DFT results

monoclinic HfO2, Sn_Hf–Cu_i complex, charge 0, spin 1/2, about C1 symmetry, nucleus: Sn with 5 O at 2.03 to 2.21 Å and 1 Cu at 2.45 Å, part of the defect and with the most spin by r²SCAN on HSE06 geometries (remark: this charge is never the stable one; the isotropic part lacks core polarization) -> isotropic ¹¹⁹Sn hyperfine coupling a -20690 MHz, axial ¹¹⁹Sn hyperfine coupling b (A∥ = a + 2b) -119 MHz
rutile SnO2, Al_Sn–Nb_Sn complex, charge +1, spin 1/2, about Cs symmetry, nucleus: Sn with 6 O at 2.07 to 2.08 Å, 4.61 Å from the atom with the most spin by PBEsol on HSE06 geometries (remark: the isotropic part lacks core polarization) -> isotropic ¹¹⁹Sn hyperfine coupling a 33.4 MHz, axial ¹¹⁹Sn hyperfine coupling b (A∥ = a + 2b) 0.50 MHz